Calculated properties

* hcp Zn, relaxed from Cmcm: LDA basal-plane resistivity scaling figure of merit (ρ$_{0λ}$) 9.959 10⁻¹⁶ Ω m², product of resistivity and electron mean free path along the c direction 7.739 10⁻¹⁶ Ω m²
* In$_{4}$PN$_{3}$ [Cm, No. 8]: GFN1-xTB (tight binding) (remark: without LO-TO splitting) highest optical phonon frequency at Γ 412 1/cm
* InGa2BSb4 [R3m]: LDA density of states within about 0.2 eV of the Fermi energy 0.068 states/eV per atom
* BiCa$_{2}$SbO$_{6}$ [R-3, No. 148]: PBEsol formation energy from the elements -2.11 eV/atom
* Hg$_{4}$Cd$_{3}$ZnMg$_{4}$ [P-43m, No. 215]: LDA volume 22.2 Å3/atom
* Pt2GeO6 [C2/m]: r2SCAN+rVV10 density 9.018 g/cc, average nearest-neighbor distance ⟨d$_{NN}$⟩ 1.963 Å, a-axis length 12.25 Å, cell parameter along the b axis 3.026 Å, c 5.578 Å, cell angle beta (conventional cell) 95.36 degrees
* AlAgS$_{2}$ [C2/c, No. 15]: r2SCAN formation energy from the elements -0.82 eV/atom
* ZnO [P3m1, No. 156]: GW (G0W0@HSE06) calculated lowest direct band-gap energy E$_{dir}$ 2.966 eV [experiment: ZnO (P63mc): band gap 3.2 eV (300 K)]
* HgLi$_{2}$I$_{4}$ [I-42m, No. 121], under an applied pressure of 0.5 GPa: WC volume 33.0 Å3/atom
* BaAg4Sb2 [R-3m], on the lattice of SrAg4Sb2: r2SCAN (remark: without LO-TO splitting) highest optical phonon frequency at Γ 146 1/cm
* Ag$_{3}$Zn [Pm-3m, No. 221]: OFR2 volume 16.1 Å3/atom
* Pd$_{3}$CuW$_{2}$ [Pmm2, No. 25]: HISS density of states within about 0.2 eV of the Fermi energy 0.361 states/eV per atom
* PdCs$_{2}$Te$_{2}$ [Immm, No. 71]: HSE06 volume 39.1 Å3/atom
* ordered Cd$_{0.75}$Hg$_{0.25}$S$_{0.25}$Te$_{0.75}$ [P3m1, No. 156], uniaxial [11-20] strain of -1%: LDA strain energy 0.344 meV atom⁻¹, uniaxial stress (+ tensile, − compressive) -0.370 GPa
* SnSc$_{2}$SrO$_{6}$ [R3, No. 146], under an applied pressure of 4 GPa: HSE06+BSE n$_{BSE}$(589 nm) 2.082
* ErCsS$_{2}$ [R-3m, No. 166], ε$_{biax}$ = -2.4% in the (0001) plane: r2SCAN (remark: without LO-TO splitting) highest optical phonon frequency at Γ 290 1/cm
* Rh3In4 [Cmmm]: PET-OMAD-S (machine-learned potential) formation energy from the elements -0.41 eV/atom
* Ag5Ge [C2/m]: r2SCAN density 9.765 g/cc, average nearest-neighbor distance ⟨d$_{NN}$⟩ 2.814 Å, a-axis length 9.203 Å, cell parameter along the b axis 4.225 Å, c 5.772 Å, cell angle beta (conventional cell) 112.0 degrees
* Ga3PAsSb [P3m1]: PBEsol formation energy from the elements -0.23 eV/atom
* Ga2SSe2 [Imm2], +2% biaxial strain in the (001) plane: HSE06 calculated energy band gap 2.38 eV
* ordered Mg$_{0.5}$Zn$_{0.5}$S$_{0.75}$Se$_{0.25}$ [Pm, No. 6], uniaxial [010] strain of +1.6%: r2SCAN ε$_{s}$ 7.7
* Rb4Pd2SeS3 [Cm]: PBEsol volume 26.4 Å3/atom
* MnHg$_{5}$Se$_{2}$Te$_{4}$ [P3m1, No. 156]: r2SCAN+rVV10 (remark: not the ground state) density of states within about 0.4 eV of the Fermi energy 0.057 states/eV per atom, spin polarisation of the electronic states near the Fermi level 35.46 %, largest atomic spin magnetic moment 4.527 μB
* ScYNiSiO$_{6}$ [R3, No. 146]: LDA largest atomic spin magnetic moment 1.539 μB